Simulation summary

At the DFT-r2SCAN level, RbYS2 [R-3m] ((11-20) biaxial strain, ε = +2%) shows an energy relative to the unstrained cell of 6.357 meV/atom and a mean in-plane stress, positive in tension of 1.847 GPa. According to PET-OMat-S (machine-learned potential), Ti4NiCu3Al4 [Pm] (+1.5% (001) biaxial strain, out-of-plane dimension fixed) has an energy relative to the unstrained cell of 5.632 meV/atom and a mean in-plane stress, positive in tension of 4.007 GPa. According to CHGNet 0.3.0 (machine-learned potential), Rb4PdPtC4 [C2/m] (+3% shear, axes [010] and [100]) has an energy relative to the unstrained cell of 0.495 meV/atom and a shear stress of 0.199 GPa. At the MACE-MPA-0+D3(BJ) (machine-learned potential) level, YSc2N3 [P-3m1] ((0001) biaxial strain, ε = -1.6%) shows an energy relative to the unstrained cell of 8.620 meV/atom and a mean in-plane stress, positive in tension of -7.176 GPa. At the AM05 level, InGa3As2Sb2 [P3m1] ((0001) biaxial strain, ε = +2.4%) shows an energy relative to the unstrained cell of 11.29 meV/atom and a mean in-plane stress, positive in tension of 2.527 GPa. At the CHGNet 0.3.0 (machine-learned potential) level, dhcp Al ((0001) biaxial strain, ε = +1%) shows an energy relative to the unstrained cell of 0.459 meV/atom and a mean in-plane stress, positive in tension of 0.307 GPa. According to DFT-PBEsol, MgCuO2 [P-6m2] (+2% biaxial strain in the (0001) plane) (remark: doubtful) has an energy relative to the unstrained cell of 4.335 meV/atom and a mean in-plane stress, positive in tension of 4.121 GPa. According to GFN1-xTB (tight binding), ordered Ge0.1Si0.9 [R3m] ((0001) biaxial strain, ε = -1.5%) has an energy relative to the unstrained cell of 5.732 meV/atom and a mean in-plane stress, positive in tension of -2.826 GPa.